PBEsol+DMFT run on hexagonal IrRh2Zn3Zr3 (space group #189) finished: largest lasting moment of a d shell in the paramagnet = 0.037 μB, largest instantaneous moment of a d shell = 1.182 μB, mass enhancement of the quasiparticles = 1.012
SevenNet-0 (machine-learned potential) run on rhombohedral SiTi5 (space group #155) finished: lowest optical phonon at the zone centre (negative if imaginary) = 63.04 cm⁻¹
r2SCAN meta-GGA run on monoclinic AgAu2BrSe3Te (space group #8) finished: formation energy = -0.1 eV per atom
DFT (PBEsol) run on Zn4CuSi (space group P4/mmm) (remark: without LO-TO splitting) finished: highest zone-center phonon = 281 cm⁻¹